First-principles data

When V_Hf-V_O in m-hafnium oxide (charge -1, spin 1/2, on the O site with 3 Hf at a mean 2.08 Å, about C1 symmetry, nucleus: Hf with 7 O at 2.04 to 2.26 Å, 4.6 Å from the atom with the most spin) is calculated with PBEsol on HSE06 geometries (remark: this charge is never the stable one; the isotropic part lacks core polarization), the ¹⁷⁷Hf isotropic hyperfine parameter a_iso is 1.55 MHz and the dipolar ¹⁷⁷Hf hyperfine coupling constant T (A∥ = a_iso + 2T) is 0.99 MHz. When one H2 molecule in porous carbon-doped oxide (SiCOH) with a methyl-to-silicon ratio of 2:3 (Si27C18O45H54 supercell) (single-cell bottleneck, center-to-nearest-atom distance 1.94 Å in the pristine glass, closest gas–glass approach 2.32 Å between H and H) is calculated with r2SCAN+rVV10 (remark: not checked against measurements; the glass is a bond-switching model; one of the path's saddles is unconfirmed, so the barrier may be too low), the E_TS − E_gas for permeation (TS: highest point of the easiest path through the glass, gas: free-gas reference state) is 0.01 eV, the diffusion energy barrier ΔE_diff (top of the easiest pathway through the glass, with the lowest-energy site as zero) is 0.09 eV and the zero-point energy (ZPE) correction to the energy barrier for permeation is 0.05 eV. We ran r2SCAN on r2SCAN+rVV10 geometries on Mg in place of Al paired with O in place of N at the 180° domain wall on (11-20) in wurtzite AlN (the armchair inversion boundary, charge 0, defect at (0.333, 0.667, 0) and (0.333, 0.667, -0.5) of the non-polar parent's cell, one defect per 107 Å² of wall) (remark: not checked against measurements) and found that its E_bind (defect–wall, positive when attractive) is 0.067 eV and its magnitude of ΔE between the domains on either side of the wall is 0.513 eV. When an O atom (bonded to 2 In and 2 Zn at 2.00 to 2.18 Å) in a-InGaZnO4 at a low density of 5.24 g/cm³ (quenched structure 8, no defects) is calculated with LAK on r2SCAN geometries (remark: such values missed their lab check; a learned potential made the glass), the ¹⁷O quadrupolar coupling constant C_Q is -2.28 MHz. We ran r2SCAN molecular dynamics on the C recoil in cubic C (carbon) [Fd-3m] (4-fold coordinated by C, 184 atoms in the cell, 0 K, knock-on direction ≈3° from [111] and 3° from an outward bond vector, C atom 1.5 Å ahead and 0.1 Å off that line) and found that its maximum PKA displacement at a recoil energy of 11.9 eV is 0.56 Å, its maximum PKA displacement at a recoil energy of 17.2 eV is 0.63 Å, its maximum PKA displacement at a recoil energy of 24.8 eV is 0.71 Å, its maximum PKA displacement at a recoil energy of 29.7 eV is 0.75 Å, its maximum PKA displacement at a recoil energy of 32.6 eV is 0.78 Å and its maximum PKA displacement at a recoil energy of 35.7 eV is 0.80 Å. When Er on Si's site in 3C-SiC [F-43m] (charge -1, no free-carrier scattering, 1e20 defects/cm³) is calculated with PBEsol (partly with r2SCAN force constants) + T-matrix and Boltzmann transport (remark: the same calculation in r2SCAN missed its lab check on dopants that give free carriers; the defect's scattering is probably a little low; from a small supercell, whose images affect the defect strongly), the κ_lat at 300 K with boundary scattering (L = 20 nm) is 29.8 W/(m K), the κ_lat at 300 K with boundary scattering (L = 100 nm) is 64.4 W/(m K) and the κ_lat at 300 K with boundary scattering (L = 1000 nm) is 96.4 W/(m K). When the reaction [C2H3O2]* + Hf(OtBu)4 → OtBu* + [C2H3O2]Hf(OtBu)3 (Hf(OtBu)4 = tetrakis(tert-butoxo)hafnium) at a full inhibitor layer of acetic acid (bound by AcOH + NH2* → C2H3O2* + NH3; 4.3 per nm²), less one molecule per cell, on amorphous Si3N4 surface with 4.3 NH2 nm⁻² and 4.3 NH nm⁻² (A = 1.16 nm² per cell) is calculated with optB88-vdW//r2SCAN+rVV10 (remark: not checked against measurements; an unconfirmed saddle; crowded by its periodic images; its edge-sharing tetrahedra may be unusually reactive; one patch of a glass that a learned potential made; the slab has a lower form), the surface reaction barrier starting from the adsorbed state is 3.16 eV. When the gas-phase dissociative electron attachment e⁻ + Hf(NHMe)(OMe)3 → Hf(OMe)3⁻ + NHMe is calculated with r2SCAN-D4//ωB97X-D3(BJ) (remark: not checked against measurements), the thermochemical threshold at 0 K is 3.69 eV. We ran ωB97M-V/SMD//B3LYP-D4 with no outer waters on [Zr(NO2)(OH)3(H2O)2] dissolved in water (distorted octahedral, singlet, ligand bound by 1 O; ligand, in any protonation state: nitrite) and found that its partial charge on Zr from IAO population analysis is 1.71 e, its total IAO charge on coordinated NO2 is -0.65 e, its average IAO charge per water ligand is 0.14 e, its average intrinsic atomic orbital (IAO) charge per OH ligand is -0.45 e and its net atomic charge of the most positive H from IAO population analysis is 0.440 e. We ran ωB97M-V//ωB97X-D3(BJ) on the gas-phase dissociation SnCl4(NHMe2)⁺ (in loosely held pieces) → SnCl3(NHMe2) + Cl⁺ (remark: not checked against measurements) and found that its dissociation energy at 0 K is 7.74 eV. When an O atom (bonded to 1 Ga and 2 Zn; 3.55 Å from the defect) at an O vacancy holding two H (charge 0; as two H on metals; the missing O was bonded to 2 Ga and 1 Zn; nearest metals Ga at 1.7 Å, Zn at 1.9 Å, Ga at 2.9 Å, Zn at 3.4 Å and Zn at 3.6 Å) in amorphous Ga-Zn oxide (Ga:Zn = 1:5) is calculated with LAK on r2SCAN geometries (remark: such values missed their lab check; a learned potential made the glass; includes a lasting rearrangement of the glass), the ¹⁷O quadrupolar coupling constant C_Q is 3.74 MHz. We ran optB88-vdW//r2SCAN+rVV10 on the reaction MoO2Cl2 → MoO2Cl* + Cl* at a full inhibitor layer of bis(dimethylamino)dimethylsilane (bound by SiMe2(NMe2)2 → SiC6H17N2* + ½ H2; 1.9 per nm²), less one molecule per cell, on clean (0001) surface of ruthenium (A = 1.57 nm² per cell) (remark: not checked against measurements) and found that its adsorbed-product state energy with respect to the isolated reactants is -3.76 eV.